{"compound": "FeNi4", "space_group": "C2/m", "system": "(100) surface, 3.6 Å film", "method": "PBE", "avg. NN distance rNN [angstrom]": 2.397, "separation of the film's two opposite outermost atomic planes [angstrom]": 2.562, "shortest nearest-neighbor distance [angstrom]": 2.390}
{"compound": "zirconium titanate", "space_group": "Pmma", "system": "(100) surface, film thickness 7.8 Å", "method": "PBEsol", "avg. NN distance rNN [angstrom]": 1.922, "separation of the film's two opposite outermost atomic planes [angstrom]": 6.478, "shortest nearest-neighbor distance [angstrom]": 1.788}
{"compound": "N2TiZr", "space_group": "Pmmn", "system": "(010) surface, film thickness 8.9 Å", "method": "PBE", "avg. NN distance rNN [angstrom]": 2.127, "separation of the film's two opposite outermost atomic planes [angstrom]": 6.784, "shortest nearest-neighbor distance [angstrom]": 2.035}
{"compound": "rock-salt LaAs", "space_group": "Fm-3m", "system": "(110) surface, 11.0 Å film", "method": "PBE", "avg. NN distance rNN [angstrom]": 3.016, "separation of the film's two opposite outermost atomic planes [angstrom]": 8.665, "shortest nearest-neighbor distance [angstrom]": 2.958}
{"compound": "InGaAlAs3", "space_group": "P3m1", "system": "(11-20) surface, 6.2 Å film", "method": "PBE", "avg. NN distance rNN [angstrom]": 2.504, "separation of the film's two opposite outermost atomic planes [angstrom]": 4.921, "shortest nearest-neighbor distance [angstrom]": 2.453}
{"compound": "sinoite (disilicon dinitride oxide)", "system": "(110) surface, film thickness 4.7 Å", "method": "r²SCAN", "avg. NN distance rNN [angstrom]": 1.627, "separation of the film's two opposite outermost atomic planes [angstrom]": 3.088, "shortest nearest-neighbor distance [angstrom]": 1.597}
{"compound": "Ga3Ge4Te4Tl", "space_group": "Cm", "system": "ultrathin sheet, 2-layer-thick film", "method": "PBE+D3(BJ)", "avg. NN distance rNN [angstrom]": 2.548, "separation of the outermost nuclei along the surface normal [angstrom]": 20.31, "average layer spacing d_avg [angstrom]": 11.69}
{"compound": "Rh2SnV", "space_group": "I4/mmm", "system": "(100) surface, film thickness 6.0 Å", "method": "PBEsol", "avg. NN distance rNN [angstrom]": 2.638, "separation of the film's two opposite outermost atomic planes [angstrom]": 4.619, "shortest nearest-neighbor distance [angstrom]": 2.566}
{"compound": "iron(III) chloride", "system": "ultrathin sheet", "method": "PBE", "remark": "not the ground state", "avg. NN distance rNN [angstrom]": 2.403, "separation of the outermost nuclei along the surface normal [angstrom]": 2.763, "lattice parameter a [angstrom]": 6.188, "average nearest-neighbor distance around Fe (CN = 6) [angstrom]": 2.403}
{"compound": "titanium monoxide", "system": "(11-20)-oriented film, approx. thickness 8 Å, Co instead of the outermost Ti", "method": "PBEsol", "avg. NN distance rNN [angstrom]": 2.048, "separation of the outermost nuclei along the surface normal [angstrom]": 6.804, "separation between a replacement atom and the closest atom in the rest of the thin film [angstrom]": 1.992}
{"compound": "B1 yttrium bismuthide", "system": "(001) surface, film thickness 12.7 Å", "method": "PBE", "avg. NN distance rNN [angstrom]": 3.123, "separation of the film's two opposite outermost atomic planes [angstrom]": 9.838, "shortest nearest-neighbor distance [angstrom]": 3.070}
{"compound": "TaW2", "system": "(001)-oriented film, ~14 Å thick ({110} of the parent cubic lattice), outermost W replaced by Nb", "method": "PBEsol", "avg. NN distance rNN [angstrom]": 2.744, "separation of the outermost nuclei along the surface normal [angstrom]": 11.38, "separation between a replacement atom and the closest atom in the rest of the thin film [angstrom]": 2.814}
{"compound": "Al2Ba3Si2", "system": "(010)-oriented film, approx. thickness 10 Å, La instead of the outermost Ba", "method": "PBE", "avg. NN distance rNN [angstrom]": 2.862, "separation of the outermost nuclei along the surface normal [angstrom]": 7.873, "separation between a replacement atom and the closest atom in the rest of the thin film [angstrom]": 3.195}
{"compound": "SnF4", "space_group": "I4/mmm", "system": "sheet, 1 layer", "method": "r2SCAN+D3(BJ)", "avg. NN distance rNN [angstrom]": 1.942, "separation of the outermost nuclei along the surface normal [angstrom]": 3.740, "lattice parameter a [angstrom]": 4.097}
{"compound": "GaInS2", "space_group": "Pmn21", "system": "(100) surface, film thickness 3.8 Å", "method": "PBEsol", "remark": "doubtful", "avg. NN distance rNN [angstrom]": 2.388, "separation of the film's two opposite outermost atomic planes [angstrom]": 2.675, "shortest nearest-neighbor distance [angstrom]": 2.288}
{"compound": "C3MoNbW", "space_group": "Amm2", "system": "(010) surface, film thickness 8.9 Å", "method": "PBE", "avg. NN distance rNN [angstrom]": 2.135, "separation of the film's two opposite outermost atomic planes [angstrom]": 7.266, "shortest nearest-neighbor distance [angstrom]": 2.003}